DFT results

rs-Al0.67Sc0.33N with 4.17 cation% Ca and 4.17 cation% Si, stress-free, Al28Sc16Si2Ca2N48 SQS supercell, one configuration by r2SCAN+rVV10 → average effective coordination number of Si 5.4, mean bond length at Si sites 1.948 Å, average effective coordination number of N 5.6, mean bond length at N sites 2.095 Å
tetragonal (P42/nmc) ZrO2 with Si on 6.25% of the cation sites, clamped to the polar phase's (001) plane at 0% biaxial strain, in its own lowest orientation, one quasi-random Zr30Si2O64 cell by r2SCAN+rVV10 (remark: the tetragonal cell is distorted, and is tetragonal only on average) → average effective coordination number of Si 4.0, mean bond length at Si sites 1.669 Å, average effective coordination number of Zr 6.3, mean bond length at Zr sites 2.133 Å, average effective coordination number of O 2.9, mean bond length at O sites 2.075 Å
Si-doped m-ZrO2 (P21/c), 3.12 cat% Si, stress-free, Zr31SiO64 SQS supercell, one configuration by r2SCAN+rVV10 → average effective coordination number of Si 4.9, mean bond length at Si sites 1.782 Å, average effective coordination number of Zr 6.6, mean bond length at Zr sites 2.135 Å, average effective coordination number of O 3.3, mean bond length at O sites 2.116 Å
antipolar orthorhombic (Pbca) Hf0.5Zr0.5O2 with Si on 6.25% of the cation sites, clamped to the polar phase's (111) plane at +1% biaxial strain, in its own lowest orientation, one quasi-random Hf15Zr15Si2O64 cell by r2SCAN+rVV10 → average effective coordination number of Si 4.3, mean bond length at Si sites 1.724 Å, average effective coordination number of Hf 6.7, mean bond length at Hf sites 2.138 Å, average effective coordination number of Zr 6.7, mean bond length at Zr sites 2.154 Å
periodic (100) heterostructure of rutile-structured TiO2 and SiO2, P2/m phase, 5/1 cation-layer periodicity, no external stress by r2SCAN+rVV10 (remark: not checked against measurements) → effective CN of Si atoms 5.9, largest deviation of Si from its ideal lattice site 0.00 Å, largest deviation of O from its ideal lattice site 0.19 Å
Pbcn HfO2 with Si on 3.12% of cation sites and uncompensated O vacancies on 3.12% of O sites, stress-free, Hf31SiO62 SQS supercell, one configuration by r2SCAN+rVV10 → average effective coordination number of Si 2.0, mean bond length at Si sites 1.785 Å, average effective coordination number of Hf 5.7, mean bond length at Hf sites 2.076 Å, average effective coordination number of O 2.9, mean bond length at O sites 2.069 Å
Si-doped m-HfO2 (P21/c), 6.25 cat% Si, epitaxially strained to the (001) plane of the polar phase at +2% biaxial strain, in its own lowest-energy orientation, single Hf30Si2O64 SQS by r2SCAN+rVV10 → average effective coordination number of Si 4.4, mean bond length at Si sites 1.723 Å, average effective coordination number of Hf 6.5, mean bond length at Hf sites 2.116 Å, average effective coordination number of O 3.1, mean bond length at O sites 2.072 Å